{"formula": "Ba2Cu2CrF12", "sg": "P-1", "xc": "r2SCAN+U", "largest sphere-integrated spin magnetic moment [μB]": 1.70}
{"formula": "NbRuRhSn", "sg": "I-4m2", "xc": "r²SCAN", "11 component of the elastic stiffness tensor in Voigt notation [GPa]": 292, "12 component of the elastic stiffness tensor in Voigt notation [GPa]": 202, "13 component of the elastic stiffness tensor in Voigt notation [GPa]": 170, "33 component of the elastic stiffness tensor in Voigt notation [GPa]": 349, "44 component of the elastic stiffness tensor in Voigt notation [GPa]": 72.5, "66 component of the elastic stiffness tensor in Voigt notation [GPa]": 150}